formula, system, theory, remark, result
"dimerized Si(100)-(2×1), θ(H) = 1 ML, one H on every dimer atom", "reaction Si-H* + SiMe3Cl → Si-Cl* + SiHMe3 (ligand's swap with surface hydrogen), 1.18 nm² surface cell", RPBE//r²SCAN+rVV10, not checked against measurements, "adsorption energy before reaction (negative if bound) 0.29 eV; reaction energy with both reactants and products at infinite separation 0.23 eV; energy of the adsorbed products relative to the separated reactants, before desorption 0.45 eV; E_des of the gaseous product -0.22 eV"
amorphous SiO2 with 4.1 OH per nm², "reaction O-H* + SiMe3Cl → O-SiMe3* + HCl (first ligand exchange), 1.45 nm² cell", HSE06-D3(BJ)//r²SCAN+rVV10, not checked against measurements; one patch of a glass that a learned potential made; the reference surface relaxed to a lower form, "adsorption energy before reaction (negative if bound) -0.96 eV; reaction energy with both reactants and products at infinite separation -0.29 eV; energy of the separated products relative to the separated reactants, at the best site found -0.37 eV; energy of the adsorbed products relative to the separated reactants, before desorption -0.59 eV; E_des of the gaseous product 0.30 eV"